Calculations on Sr5P3F (space group P63/mcm) with HSE06 with spin–orbit coupling yield a undoped Seebeck coefficient with scattering by density of states (900 K) of 825 μV/K.

With r2SCAN with HSE06 band edges, we obtain for interstitial H in Ba2HfTiO6 (space group P4mm) (in the growth that favours it most) (remark: further charges may be stable) a formation energy with Fermi level in mid gap of 0.46 eV.

With r2SCAN+rVV10, we obtain for CdAg₂SiTeSe₃ (space group #8) a rms displacement at 298 K (Si, a) of 0.113 Å, a rms displacement at 298 K (Si, b) of 0.112 Å, a rms displacement at 298 K (Si, c) of 0.117 Å, a rms displacement at 298 K (Te, a) of 0.128 Å, a rms displacement at 298 K (Te, b) of 0.210 Å and a rms displacement at 298 K (Te, c) of 0.151 Å.

With r2SCAN, we obtain for Sc3Zr2Fe2 (space group C2/m) a mean spins by Hirshfeld partitioning (Fe) of 1.76 μB.

With r2SCAN, we obtain for the 197Au Mössbauer spectrum of AuSc₂Y (space group #71) a quadrupole splitting (Au) of -1.36 mm/s, a field gradient Vzz (Au) of -11.7 ×10²¹ V/m² and a field gradient's asymmetry (Au) of 0.77.

Calculations on an aluminum-for-zinc substitution in columbite-type V₂ZnO₆ (in the growth that favours it most) with r2SCAN with HSE06 band edges (remark: further charges may be stable) yield a formation energy with Fermi level at valence band top (charge 0) of 0.98 eV.

With HSE06, we obtain for cobalt in an interstitial position in Ta₂O₅ glass (mean over sites) (remark: this method failed its lab check; a learned potential made the glass) a transition level above valence band (+3/+2) of 1.27 eV, a transition level below conduction band (+3/+2) of 3.61 eV, a transition level above valence band (+2/+1) of 4.07 eV, a transition level below conduction band (+2/+1) of 0.82 eV, a transition level above valence band (+1/0) of 4.67 eV and a transition level below conduction band (+1/0) of 0.21 eV.

With HSE06 with spin–orbit coupling, we obtain for holes in BaCu2O4 (space group I41/a) a Seebeck coefficient at 600 K (doping 1e+18 per cm³) of 819 μV/K, a Seebeck coefficient at 600 K (doping 1e+19 per cm³) of 620 μV/K, a Seebeck coefficient at 600 K (doping 1e+20 per cm³) of 422 μV/K and a Seebeck coefficient at 600 K (doping 1e+21 per cm³) of 225 μV/K.

Calculations on Se on O's site in amorphous Hf2Si2O5N2 (mean over sites) with HSE06 (remark: this method failed its lab check in oxides; a learned potential made the glass; only 2 of 6 sites gave a value) yield an effective correlation energy U (charge 0) of 3.32 eV.

With r2SCAN, we obtain for Ir₂VNb₅ (space group #115) a quadrupole coupling size (Ir) of 44.4 MHz and a highest NQR line (Ir) of 25.5 MHz.

Calculations on IrPb₂NaO₆ (space group #146) with r2SCAN yield a sizes of spin moments (with spin-orbit coupling, Ir) of 0.37 μB.

Calculations on the Sc₀.₈Ho₀.₂O₁.₀₉N₀.₂₇–1L WSe₂ interface with r2SCAN with hybrid band edges (remark: a learned potential made the glass; this method failed its lab check; 4f levels left out) yield a hole barrier of 0.317 eV.

With GW (G₀W₀@r2SCAN), we obtain for Cu₅LaBa₂S₆ (space group #12) a calculated band gap of 1.99 eV.

With r2SCAN+rVV10 with HSE06 band edges, we obtain for a NbP(001) (I4₁md) contact to Cs₂PtC₂(11-20) (P-3m1) (remark: this method failed a lab check: a barrier's change between two metals on one substrate) an electron barrier of 0.90 eV and a hole barrier of 0.61 eV.

Calculations on Zr2VMn3 (space group P63/mmc) with r2SCAN with spin–orbit coupling yield a magnetic anisotropy constant of -0.48 MJ/m³ and a magnetic anisotropy energy of -0.075 meV per magnetic atom.

Calculations on SnIrZr (space group #190) with MS2 yield a formation energy of -0.83 eV/atom.

With r2SCAN+rVV10 with HSE06 band edges, we obtain for monolayer BiOBr on IrO2(110) (remark: the sheet didn't stay whole; this method failed a lab check: a barrier's change between two contacts, against spectra) an electron barrier of -0.104 eV.

Calculations on Hf₃AuN₂ (space group #194) with r2SCAN yield a field gradient Vzz (Au) of -50.8 ×10²¹ V/m², a field gradient's asymmetry (Au) of 0.00, a quadrupole coupling size (Au) of 672 MHz and a highest NQR line (Au) of 336 MHz.

With r2SCAN, we obtain for TcHg₂BaF₈ (space group #2) a quadrupole coupling size (Hg) of 499 MHz and a highest NQR line (Hg) of 250 MHz.

Calculations on Rh₆FeTi₅ (space group #71) with r2SCAN with spin–orbit coupling yield an orbital moments (spins along b, Fe) of 0.049 μB and an orbital moments (spins along a, Fe) of 0.057 μB.

With r2SCAN with HSE06 band edges, we obtain for a chlorine-for-oxygen substitution in ZnO (in the growth that favours it most) (remark: further charges may be stable) a formation energy with Fermi level at valence band top (charge 0) of 0.73 eV.

With HSE06, we obtain for an oxygen-for-phosphorus substitution in HgNa₄P₂ (space group #166) (remark: further charges may be stable) a transition level above valence band (+1/-1) of 1.12 eV and a transition level below conduction band (+1/-1) of 0.47 eV.

With HSE06 with spin–orbit coupling, we obtain for holes in Ba5In4Te4S7 (space group Imm2) a Seebeck coefficient at 600 K (doping 1e+18 per cm³) of 530 μV/K, a Seebeck coefficient at 600 K (doping 1e+19 per cm³) of 332 μV/K, a Seebeck coefficient at 600 K (doping 1e+20 per cm³) of 141 μV/K and a Seebeck coefficient at 600 K (doping 1e+21 per cm³) of 36 μV/K.

With r2SCAN, we obtain for In₃Ir₂Zr₂Hf (space group #38) a field gradient Vzz (Ir) of 25.0 ×10²¹ V/m², a field gradient's asymmetry (Ir) of 0.05, a quadrupole coupling size (Ir) of 493 MHz and a highest NQR line (Ir) of 246 MHz.